First-principles data

Compound; Symmetry; Theory; Result
hexagonal Ca3NSb; P6_3/mmc; DFT (PBEsol); "elastic stiffness c13 8.99 GPa; elastic stiffness c33 120.8 GPa; elastic stiffness c44 7.37 GPa; VRH Poisson's ratio 0.287"
tetragonal YTiRh2; P4/mmm; DFT (PBEsol); "elastic stiffness c13 120.3 GPa; elastic stiffness c33 234.9 GPa; elastic stiffness c44 42.71 GPa; orientationally averaged unscreened plasma frequency 4.361 eV; basal-plane Drude plasma energy ħω_p 4.162 eV; free-carrier plasma energy in the c direction 4.734 eV"
hexagonal LaZr3; P-6m2; HSE06 hybrid DFT; "elastic stiffness c13 37.95 GPa; elastic stiffness c33 121.9 GPa; elastic stiffness c44 23.61 GPa; VRH Poisson's ratio 0.286; longitudinal wave velocity of the polycrystalline aggregate 4.146 km s⁻¹; transverse acoustic velocity v_T in polycrystalline form 2.268 km s⁻¹"
trigonal Ca2GeSe3; P-3m1; DFT (PBEsol); "elastic stiffness c13 39.51 GPa; elastic stiffness c33 92.91 GPa; elastic stiffness c44 47.97 GPa; VRH Poisson's ratio 0.236; longitudinal wave velocity of the polycrystalline aggregate 4.830 km s⁻¹; transverse acoustic velocity v_T in polycrystalline form 2.839 km s⁻¹"
rhombohedral Ga3Al2P3As2; R3m; DFT (PBEsol); "elastic stiffness c13 39.36 GPa; elastic stiffness c33 158.8 GPa; elastic stiffness c44 40.81 GPa; VRH Poisson's ratio 0.255; Vickers hardness (empirical model) 6.996 GPa; longitudinal wave velocity of the polycrystalline aggregate 5.964 km s⁻¹"
tetragonal MgAs2; I4_122; DFT (PBEsol); "elastic stiffness c13 31.27 GPa; elastic stiffness c33 85.30 GPa; elastic stiffness c44 22.47 GPa; VRH Poisson's ratio 0.324"
Sr2TeH2; I4/mmm; DFT (PBEsol); "elastic stiffness c13 23.23 GPa; elastic stiffness c33 53.90 GPa; elastic stiffness c44 22.70 GPa; VRH Poisson's ratio 0.246; longitudinal wave velocity of the polycrystalline aggregate 3.913 km s⁻¹; transverse acoustic velocity v_T in polycrystalline form 2.272 km s⁻¹"
tetragonal ZrTiPt2Si2; P-4m2; DFT (PBEsol); "elastic stiffness c13 138.0 GPa; elastic stiffness c33 243.3 GPa; elastic stiffness c44 84.11 GPa; VRH Poisson's ratio 0.321; longitudinal wave velocity of the polycrystalline aggregate 5.389 km s⁻¹; transverse acoustic velocity v_T in polycrystalline form 2.769 km s⁻¹"
tetragonal Cs2CdH4; I4/mmm; DFT (PBEsol); "elastic stiffness c13 7.82 GPa; elastic stiffness c33 26.46 GPa; elastic stiffness c44 5.68 GPa; VRH Poisson's ratio 0.242; longitudinal wave velocity of the polycrystalline aggregate 2.570 km s⁻¹; transverse acoustic velocity v_T in polycrystalline form 1.498 km s⁻¹"
tetragonal Sr3Sc2O6; I4/mmm; DFT (PBEsol); "elastic stiffness c13 65.04 GPa; elastic stiffness c33 184.4 GPa; elastic stiffness c44 47.85 GPa; VRH Poisson's ratio 0.297; longitudinal wave velocity of the polycrystalline aggregate 6.307 km s⁻¹; transverse acoustic velocity v_T in polycrystalline form 3.386 km s⁻¹"
tetragonal Ti2ZnSn; P4/mmm; HSE06 hybrid DFT; "elastic stiffness c13 73.03 GPa; elastic stiffness c33 169.1 GPa; elastic stiffness c44 67.91 GPa; VRH Poisson's ratio 0.297; longitudinal wave velocity of the polycrystalline aggregate 5.175 km s⁻¹; transverse acoustic velocity v_T in polycrystalline form 2.780 km s⁻¹"
BaAu; P63/mmc; HSE06 hybrid DFT; "elastic stiffness c13 17.79 GPa; elastic stiffness c33 73.57 GPa; elastic stiffness c44 13.05 GPa; VRH Poisson's ratio 0.310; longitudinal wave velocity of the polycrystalline aggregate 2.569 km s⁻¹; transverse acoustic velocity v_T in polycrystalline form 1.347 km s⁻¹"
trigonal LiYSe2; P3m1; DFT (PBEsol); "elastic stiffness c13 21.15 GPa; elastic stiffness c33 65.22 GPa; elastic stiffness c44 1.07 GPa; VRH Poisson's ratio 0.385"
tetragonal NbCu2; I4/mmm; HSE06 hybrid DFT; "elastic stiffness c13 120.5 GPa; elastic stiffness c33 190.8 GPa; elastic stiffness c44 92.99 GPa; VRH Poisson's ratio 0.350; longitudinal wave velocity of the polycrystalline aggregate 4.952 km s⁻¹; transverse acoustic velocity v_T in polycrystalline form 2.382 km s⁻¹"
tetragonal LaCoCd5; P4/mmm; DFT (PBEsol); "elastic stiffness c13 56.00 GPa; elastic stiffness c33 87.01 GPa; elastic stiffness c44 18.86 GPa; highest spin moment of any atom 1.134 μB; VRH Poisson's ratio 0.372; longitudinal wave velocity of the polycrystalline aggregate 3.289 km s⁻¹"
trigonal HfMn2Pt9; P-3m1; DFT (PBEsol); "elastic stiffness c13 162.9 GPa; elastic stiffness c33 419.7 GPa; elastic stiffness c44 88.32 GPa; highest spin moment of any atom 3.850 μB; VRH Poisson's ratio 0.320; longitudinal wave velocity of the polycrystalline aggregate 4.520 km s⁻¹"